Task: estimate the PBE0-D3(BJ)//ωB97X-D3(BJ) result for the initial complex formed between Sc(CH3O)Br2 and CH3OH in the gas phase before protolytic cleavage to Sc(CH3O)2Br and HBr (spin singlet) (remark: not checked against measurements).
Answer: enthalpy minus the summed enthalpies of the isolated reactants, all at 298 K -120.9 kJ mol⁻¹

Task: estimate the PW6B95-D3(BJ)//ωB97X-D3(BJ) result for the prereaction complex for the insertion Ta(CH3)3Cl2(g) + SiHCl(g) → Ta(SiHCl2)(CH3)3Cl(g) (spin singlet) (remark: not checked against measurements).
Answer: enthalpy minus the summed enthalpies of the isolated reactants, all at 298 K -85.5 kJ mol⁻¹

Task: estimate the PW6B95-D3(BJ)//ωB97X-D3(BJ) result for the product complex (PC) of the gas-phase silylation reaction Al(N(CH3)2)3 + Si2H6 → Al(N(CH3)2)2(SiH3) + SiH3N(CH3)2 (spin singlet) (remark: not checked against measurements).
Answer: enthalpy minus the summed enthalpies of the isolated reactants, all at 298 K -64.0 kJ mol⁻¹

Task: estimate the ωB97M-V//ωB97X-D3(BJ) result for the reactant complex of the gas-phase ligand exchange B(CH3)3 + Si(CH3)3(N(CH3)2) → B(CH3)2(N(CH3)2) + Si(CH3)4 (spin singlet) (remark: not checked against measurements).
Answer: enthalpy minus the summed enthalpies of the isolated reactants, all at 298 K -43.6 kJ mol⁻¹